Computed values

triclinic cerium protactinium oxide CePa9O20 [P-1] | DFT (r2SCAN) | nearest neighbours (Pa–O) 2.32 Å | nearest neighbours (Ce–O) 2.45 Å
Cs2La2PaSe6 [C2/m] | r2SCAN+rVV10 | sizes of spin moments (with spin-orbit coupling, Pa) 0.87 μB | net spin moment (with spin-orbit coupling) 0.93 μB per formula unit
rhombohedral Ag3HS2 [R-3m] | r2SCAN shifted to the HSE06 gap | refractive index at long wavelengths 2.48 | electronic permittivity 6.16 | refractive index at 589 nm 2.67 | birefringence at long wavelengths 0.254 | birefringence at 589 nm 0.359 | onset of direct absorption at 1 per μm 3.15 eV
orthorhombic barium bismuth aluminum sulfide Ba2BiAlS5 [Cmc21] | r2SCAN+rVV10 | electron mass (along a) 0.26 m_e | electron mass (along b) 3.9 m_e | electron mass (along c) 4.5 m_e
rhombohedral La2Pd6Al intermetallic [R-3m] | DFT (r2SCAN) | states at the Fermi level per eV per atom of its element (La 5d) 0.53 | states at the Fermi level per eV per atom of its element (La 4f) 0.043 | states at the Fermi level per eV per atom of its element (Pd 4d) 0.10 | states at the Fermi level per eV per atom of its element (Al 3p) 0.37
monoclinic VSbTe4 [C2/m] | hybrid DFT (HSE06) | computed band gap 0.00 eV
monoclinic rubidium potassium vanadium fluoride RbK2VF6 [P21/c] | hybrid DFT (HSE06) | computed least direct gap 3.75 eV
monoclinic MnNb4C2S4 [P2/m] | DFT (r2SCAN) | plasma frequency 3.21 eV | rms Fermi velocity 4.62 ×10⁵ m/s | resistivity times mean free path 23.5 ×10⁻¹⁶ Ω m² | lowest plasma frequency 1.37 eV | highest plasma frequency 3.90 eV | resistivity times mean free path along best axis 16.7 ×10⁻¹⁶ Ω m²
Y3RuGa [Fmmm] | DFT (r2SCAN) | plasma frequency 2.91 eV | rms Fermi velocity 3.97 ×10⁵ m/s | resistivity times mean free path 24.2 ×10⁻¹⁶ Ω m² | lowest plasma frequency 2.72 eV | highest plasma frequency 3.00 eV | resistivity times mean free path along best axis 22.7 ×10⁻¹⁶ Ω m²
triclinic lithium titanium vanadium oxide Li5Ti2V5O12 [P1] | r2SCAN+U | electrons per atom (filled shells, Ti 3d) 2.0 | band centre from the valence band top (filled shells, Ti 3d) -5.45 eV | electrons per atom (filled shells, V 3d) 3.4 | band centre from the valence band top (filled shells, V 3d) -1.97 eV | electrons per atom (filled shells, O 2p) 5.1 | band centre from the valence band top (filled shells, O 2p) -5.23 eV
Ca3ScTe4 [Cmmm] | r2SCAN+rVV10 | nearest neighbours (Sc–Te) 3.01 Å | nearest neighbours (Ca–Te) 3.10 Å
trigonal Cr3SeI4Cl3 [P3m1] | r2SCAN+U+rVV10 | net moment 0.82 μB/atom